Simulation summary

According to r2SCAN meta-GGA, MgAlON (Pca2₁, orthorhombic) has a shear elastic modulus of 83.6 GPa, a Young's modulus of 214 GPa, a Poisson ratio of 0.28, a D_calc of 3.04 g/cm3, a bulk modulus of 161 GPa and a universal anisotropic index of 0.04.
At the r2SCAN meta-GGA level, NaCdAsO₄ (Pnma, orthorhombic) shows a shear elastic modulus of 33.5 GPa, a Young's modulus of 88.2 GPa, a Poisson ratio of 0.32, a D_calc of 4.75 g/cm3, a bulk modulus of 80.3 GPa and a universal anisotropic index of 0.14.
At the r2SCAN meta-GGA level, Y₃Mg₃IrPt₂ (P6̄2m, hexagonal) shows a shear elastic modulus of 31.3 GPa, a Young's modulus of 84.4 GPa, a Poisson ratio of 0.35, a D_calc of 8.08 g/cm3, a bulk modulus of 92.7 GPa and a universal anisotropic index of 0.15.
At the r2SCAN meta-GGA level, CoTi2S4 (C2/m) shows a shear elastic modulus of 60.4 GPa, a Young's modulus of 146 GPa, a Poisson ratio of 0.21, a D_calc of 4.12 g/cm3, a bulk modulus of 82.2 GPa and a universal anisotropic index of 0.23.
According to r2SCAN meta-GGA, LaMg₄Si₂ (P4₂/mnm, tetragonal) has a shear elastic modulus of 44.1 GPa, a Young's modulus of 106 GPa, a Poisson ratio of 0.20, a D_calc of 3.18 g/cm3, a bulk modulus of 59.5 GPa and a universal anisotropic index of 0.04.
According to r2SCAN meta-GGA, Ba₃CoN₃ (P6₃/m, hexagonal) has a shear elastic modulus of 18.8 GPa, a Young's modulus of 47.9 GPa, a Poisson ratio of 0.27, a D_calc of 5.34 g/cm3, a bulk modulus of 29.9 GPa and a universal anisotropic index of 0.71.
According to r2SCAN meta-GGA, Sc₂Ru₃Ir (P6₃/mmc, hexagonal) has a shear elastic modulus of 67.3 GPa, a Young's modulus of 183 GPa, a Poisson ratio of 0.36, a D_calc of 10 g/cm3, a bulk modulus of 214 GPa and a universal anisotropic index of 0.28.
According to r2SCAN meta-GGA, CaCo₂Ga₉ (P6/mmm, hexagonal) has a shear elastic modulus of 49.5 GPa, a Young's modulus of 125 GPa, a Poisson ratio of 0.26, a D_calc of 6.51 g/cm3, a bulk modulus of 87.6 GPa and a universal anisotropic index of 0.11.
At the r2SCAN meta-GGA level, YZn₁₁Al (C2/m, monoclinic) shows a shear elastic modulus of 63.0 GPa, a Young's modulus of 154 GPa, a Poisson ratio of 0.23, a D_calc of 6.98 g/cm3, a bulk modulus of 93.1 GPa and a universal anisotropic index of 0.22.
According to r2SCAN+U, Bi₂MnF₈ (C2/m, monoclinic) has a shear elastic modulus of 29.0 GPa, a Young's modulus of 79.5 GPa, a Poisson ratio of 0.37, a D_calc of 7.70 g/cm3, a bulk modulus of 94.0 GPa and a universal anisotropic index of 2.2.
According to r2SCAN+rVV10, La₃Cu₃Bi₄ (I4̄3d, cubic) has a shear elastic modulus of 47.3 GPa, a Young's modulus of 116 GPa, a Poisson ratio of 0.23, a D_calc of 9.52 g/cm3, a bulk modulus of 70.5 GPa and a universal anisotropic index of 0.00.
According to r2SCAN meta-GGA, Pd8Sb3 (R-3c) has a shear elastic modulus of 35.1 GPa, a Young's modulus of 97.6 GPa, a Poisson ratio of 0.39, a D_calc of 11 g/cm3, a bulk modulus of 146 GPa and a universal anisotropic index of 0.33.